| Compound | Case | Theory | Remark | ³¹P A-tensor principal component of least magnitude [MHz] | ³¹P A-tensor principal component of second-largest magnitude [MHz] | Largest-magnitude eigenvalue of A(³¹P) [MHz] |
|---|---|---|---|---|---|---|
| low quartz (silica) | point defect P(O), charge 0, spin 1/2, about C1 symmetry, nucleus: P with 2 Si at 2.16 to 2.17 Å, part of the defect and with the most spin | HSE06 hybrid DFT | the isotropic part lacks core polarization | -142 | -151 | 698 |